We ran r2SCAN+rVV10 with HSE06 band edges on an iridium(111) contact to selenium(101̄0) (remark: this method failed a lab check: a barrier's change between two metals on one substrate) and found that its n-SBH is 1.14 eV and its p-SBH is 0.43 eV.

We ran r2SCAN+rVV10 with HSE06 band edges on F-43m GaN(110) on Fd-3m Ge(110) and found that its valence band offset (GaN relative to Ge) is -2.43 eV and its conduction band offset (GaN relative to Ge) is -0.10 eV.

We ran r2SCAN+rVV10 on Pm-3n Nb3Au(110) on Ima2 Ca2Ga2O5(010) and found that its shortest distance across the interface is 1.94 Å and its interfacial dipole is -0.28 eV.

We ran r2SCAN+rVV10 on a hafnium digermanide (010)/barium calcium tungstate (110) junction and found that its shortest distance across the interface is 2.00 Å and its interfacial dipole is 1.10 eV.